Q: What does r2SCAN+rVV10 give for Ga₂BaTe₄ in P4/nbm, tetragonal?
A: The E_f is -0.93 eV atom⁻¹.